Sn3Pb5O12 [P1] by mBEEF (remark: doubtful: it includes the strain energy of another functional's geometry) => formation energy referenced to the P21/c phases of Pb₂O₃ and Sn₂O₃ -69.48 meV atom⁻¹
Sn₅Pb₃O₁₂ [P1] by HSE06 (remark: doubtful: it includes the strain energy of another functional's geometry) => formation energy referenced to the P21/c phases of Pb₂O₃ and Sn₂O₃ 65.58 meV atom⁻¹
Sn₇PbO₁₂ [P1] by HSE06 (remark: doubtful: it includes the strain energy of another functional's geometry) => formation energy referenced to the P21/c phases of Pb₂O₃ and Sn₂O₃ 69.07 meV atom⁻¹